Computed values

Compound	Symmetry	Case	Functional	Result
Al$_{5}$Sc$_{3}$O$_{12}$	Ia$\bar{3}$d, No. 230	-	G0W0 from r²SCAN	calculated E$_{g}$^dir (G0W0+SOC) 7.05 eV; calculated energy of the minimum direct gap above E$_{g}$ in G₀W₀ with SO coupling 0.04 eV
gamma-MoC	P-6m2	(21-30) surface	r2SCAN meta-GGA	surface energy 3.64 J m⁻²